{"compound": "WTaN(100) surface", "space_group": "P4/nmm, no. 129", "system": "film 9.2 angstroms in thickness", "method": "HSE06", "work function [eV]": 3.76}
{"compound": "Ir2Mg4GeSi", "space_group": "P-6m2, no. 187", "system": "As_Ge center, 1 of 4 replaced", "method": "LDA", "remark": "doubtful: it includes the strain energy of another functional's geometry", "substitution energy [eV]": 0.08}
{"compound": "CaPt2AlGe", "space_group": "P4/nmm", "system": "(100) surface, 4.1 Å film", "method": "PBEsol", "surface energy [J/m²]": 1.14}
{"compound": "δ-Ni2Al3", "space_group": "P-3m1, no. 164", "method": "LDA", "density of states within about 0.4 eV of the Fermi level [states/eV per atom]": 0.288}
{"compound": "Ba4SbBiO(100) surface", "space_group": "I4mm, no. 107", "system": "film 10.4 angstroms in thickness", "method": "PBEsol", "ionization energy [eV]": 2.27}
{"compound": "ordered WGe0.25Si1.75", "space_group": "P4mm, no. 99", "method": "HSE06", "density of states within about 0.4 eV of the Fermi level [states/eV per atom]": 0.076}
{"compound": "ordered AlAs0.4Sb0.6(11-20) surface", "space_group": "R3m, no. 160", "system": "film 8.4 angstroms in thickness", "method": "LDA", "remark": "doubtful: it includes the strain energy of another functional's geometry", "surface energy [J/m²]": 0.71}
{"compound": "Al5Rh2", "space_group": "P6_3/mmc, no. 194", "method": "PET-MAD-S 1.6 (machine-learned potential)", "formation energy [eV per atom]": -0.79}